{"formula": "PtNi3 (100)", "sg": "I4/mmm, no. 139", "case": "film thickness 9.0 Å", "xc": "HSEsol", "computed band gap Eg [eV]": 0.00}
{"formula": "ordered In0.75Al0.25Sb", "sg": "P3m1, no. 156", "xc": "HSE03", "computed band gap Eg [eV]": 0.56}
{"formula": "Ag2GeS2Se", "sg": "Cmc21, no. 36", "xc": "N12", "computed band gap Eg [eV]": 0.63}
{"formula": "Ca3PdZn8 (100)", "sg": "C2/m, no. 12", "case": "film thickness 13.1 Å", "xc": "HSE06", "computed band gap Eg [eV]": 0.00}
{"formula": "Co3Ga2", "sg": "P4/mmm", "case": "(110) surface, 5.9 Å film", "xc": "HSE06", "computed band gap Eg [eV]": 0.00}
{"formula": "La3AuAg3 (100)", "sg": "Imm2, no. 44", "case": "film thickness 5.6 Å", "xc": "HSE06", "computed band gap Eg [eV]": 0.00}
{"formula": "BaIr2In5", "sg": "Immm, no. 71", "xc": "HSE06", "computed band gap Eg [eV]": 0.00}
{"formula": "YHfNi2Al4", "sg": "Amm2, no. 38", "xc": "HISS", "computed band gap Eg [eV]": 0.00}
{"formula": "Zr2Co2Sn (100)", "sg": "P4/mbm, no. 127", "case": "film thickness 14.2 Å", "xc": "HSE06", "computed band gap Eg [eV]": 0.00}
{"formula": "Zr3TiO8", "sg": "Cmmm", "case": "(010) surface, 10.2 Å film", "xc": "SG4", "computed band gap Eg [eV]": 1.74}
{"formula": "SrAg2Te2 (11-20)", "sg": "P-3m1, no. 164", "case": "film thickness 9.3 Å", "xc": "HISS", "computed band gap Eg [eV]": 2.30}
{"formula": "Cu2HfSe3", "sg": "P21/m, no. 11", "xc": "HSE06+D3(BJ)", "computed band gap Eg [eV]": 1.15}
{"formula": "SrMg2H6 (10-11)", "sg": "P-31m, no. 162", "case": "film thickness 10.0 Å", "xc": "LAK", "computed band gap Eg [eV]": 3.62}
{"formula": "Ga2SSe2", "sg": "Cm, no. 8", "xc": "PBEsol", "computed band gap Eg [eV]": 0.45}
{"formula": "ordered Mg0.5Hg0.5GeAs2", "sg": "C2, no. 5", "xc": "MS2", "computed band gap Eg [eV]": 0.29}
{"formula": "Fr2NbBr6 (111)", "sg": "Fm-3m, no. 225", "case": "film thickness 12.4 Å", "xc": "r2SCAN", "computed band gap Eg [eV]": 0.00}
{"formula": "CdZnPbGeAs4", "sg": "I-4", "xc": "LC-ωPBE", "computed band gap Eg [eV]": 3.94}
{"formula": "Sc3NiAl3Si2 (10-10)", "sg": "P-62m, no. 189", "case": "film thickness 22.7 Å", "xc": "LDA", "computed band gap Eg [eV]": 0.00}
{"formula": "Ir2Cu3 (10-11)", "sg": "R-3m, no. 166", "case": "film thickness 4.6 Å", "xc": "HSE06", "computed band gap Eg [eV]": 0.00}
{"formula": "Mo2RuNi (100)", "sg": "I4/mmm, no. 139", "case": "film thickness 7.6 Å", "xc": "HISS", "computed band gap Eg [eV]": 0.00}
{"formula": "Mn3N2", "case": "thin (101)-oriented layer, ~11 Å thick, outermost Mn replaced by Cd", "xc": "HSE03", "computed band gap Eg [eV]": 0.00}
{"formula": "ordered Cu2CdSiTe1.5Se2.5", "sg": "Cm, no. 8", "xc": "OFR2", "computed band gap Eg [eV]": 0.00}
{"formula": "Au2CuSn3 (010)", "sg": "Cmcm, no. 63", "case": "film thickness 11.2 Å", "xc": "HSE06", "computed band gap Eg [eV]": 0.00}
{"formula": "ScPdCuSn", "sg": "F-43m", "case": "(110) surface, 4.5 Å film", "xc": "MVS", "computed band gap Eg [eV]": 0.00}